DFT results

crystal  space group  system  method  remark  result  measured
CrNi2Al3  P4/mmm  -  r2SCAN meta-GGA  not the ground state  lattice parameter a 2.888 Å; unit-cell parameter c 8.983 Å; mass density 5.548 g/cm^3; average distance from each atom to its closest neighbor 2.511 Å; min. Cr–1NN distance 2.624 Å; longest Cr–X distance (X = first-shell neighbor) 3.072 Å  -
NaCl-type MgSe  -  at p = 2 GPa  r2SCAN meta-GGA  -  lattice parameter a 5.413 Å; mass density 4.325 g/cm^3; average distance from each atom to its closest neighbor 2.706 Å; mean distance d_avg of the 6 nearest atoms from the Mg site 2.706 Å  MgSe (rock salt, Fm-3m) at ambient pressure: density = 4.2 g/cm³; MgSe (rock-salt, Fm-3m) at ambient pressure: a = 5.45 Å (298 K)
cubic CsPbCl3  Pm-3m  -  r2SCAN meta-GGA  -  lattice parameter a 5.674 Å; mass density 4.059 g/cm^3; average distance from each atom to its closest neighbor 3.072 Å; min. Cl–1NN distance 2.837 Å; longest Cl–X distance (X = first-shell neighbor) 2.837 Å  a = 5.605 Å (cubic), density = 4.168 g/cm³ (cubic perovskite, 323 K, X-ray)
C6H22Br4N2Sn  P-1  at 2 GPa  r2SCAN+D3(BJ)  -  lattice parameter a 6.473 Å; unit-cell parameter b 7.350 Å; unit-cell parameter c 7.947 Å; mass density 2.618 g/cm^3; average distance from each atom to its closest neighbor 1.240 Å; min. N–1NN distance 1.033 Å  -
Zn3WN4  I-42m  -  DFT (PBEsol)  -  lattice parameter a 4.604 Å; unit-cell parameter c 9.100 Å; mass density 7.507 g/cm^3; average distance from each atom to its closest neighbor 1.933 Å  -
MoN  P63/mmc  -  r2SCAN meta-GGA  -  lattice parameter a 2.846 Å; unit-cell parameter c 11.39 Å; mass density 9.141 g/cm^3; average distance from each atom to its closest neighbor 2.156 Å; min. Mo–1NN distance 2.138 Å; longest Mo–X distance (X = first-shell neighbor) 2.211 Å  MoN (hexagonal): density = 9.18 g/cm³ (theoretical (full) density)
HfVSb  I4/mmm  +1% equibiaxial strain in (110)  r2SCAN meta-GGA  -  lattice parameter a 4.057 Å; unit-cell parameter c 14.20 Å; mass density 9.981 g/cm^3; average distance from each atom to its closest neighbor 2.809 Å; min. Sb–1NN distance 2.778 Å; longest Sb–X distance (X = first-shell neighbor) 2.954 Å  -
HfSn2S6  -  two-dimensional (2D) nanosheet  r2SCAN meta-GGA  -  lattice parameter a 3.655 Å; unit-cell parameter b 19.11 Å; average distance from each atom to its closest neighbor 2.557 Å; vertical distance between the top and bottom atoms 2.923 Å; min. Sn–1NN distance 2.562 Å; longest Sn–X distance (X = first-shell neighbor) 2.596 Å  -
ordered In3P0.5Sb1.5Bi  Cm  -  r2SCAN meta-GGA  -  lattice parameter a 23.95 Å; unit-cell parameter b 4.608 Å; unit-cell parameter c 7.965 Å; mass density 6.020 g/cm^3; average distance from each atom to its closest neighbor 2.761 Å; conventional unit cell angle β 109.3 deg  -
PbSnO3  I4/mcm  -0.75% equibiaxial strain in (001)  HSE06 hybrid DFT  -  lattice parameter a 5.664 Å; unit-cell parameter c 8.309 Å; mass density 9.318 g/cm^3; average distance from each atom to its closest neighbor 2.165 Å; min. Pb–1NN distance 2.623 Å; longest Pb–X distance (X = first-shell neighbor) 2.832 Å  unstrained PbSnO3 (phase not stated): density = 8.1 g/cm³
In2Al4P3Sb3  P3m1  -  r2SCAN meta-GGA  -  lattice parameter a 4.210 Å; unit-cell parameter c 20.73 Å; mass density 4.154 g/cm^3; average distance from each atom to its closest neighbor 2.497 Å; min. Al–1NN distance 2.356 Å; longest Al–X distance (X = first-shell neighbor) 2.663 Å  -
MnNi4  I4/m  -  DFT (PBEsol)  -  lattice parameter a 5.534 Å; unit-cell parameter c 3.520 Å; mass density 8.925 g/cm^3; average distance from each atom to its closest neighbor 2.444 Å  -
N  P42/mnm  -  HSE06+D3  doubtful: two programs disagree under rev-vdW-DF2  lattice parameter a 3.982 Å  -
Ti2NbAl9  C2/m  +2% biaxial strain in the (001) plane  r2SCAN meta-GGA  -  lattice parameter a 9.583 Å; unit-cell parameter b 3.896 Å; unit-cell parameter c 11.38 Å; mass density 3.704 g/cm^3; average distance from each atom to its closest neighbor 2.713 Å; min. Nb–1NN distance 2.732 Å  -
ordered Ba0.75Ca0.25TaIr  I4mm  -  r2SCAN meta-GGA  -  lattice parameter a 6.410 Å; unit-cell parameter c 15.64 Å; mass density 10.05 g/cm^3; average distance from each atom to its closest neighbor 2.881 Å; min. Ta–1NN distance 2.561 Å; longest Ta–X distance (X = first-shell neighbor) 2.586 Å  -
ordered Ba0.5Ca0.5SrZnBi2  Cm  -  r2SCAN meta-GGA  -  lattice parameter a 17.77 Å; unit-cell parameter b 4.775 Å; unit-cell parameter c 8.047 Å; mass density 6.431 g/cm^3; average distance from each atom to its closest neighbor 3.044 Å; conventional unit cell angle β 93.59 deg  -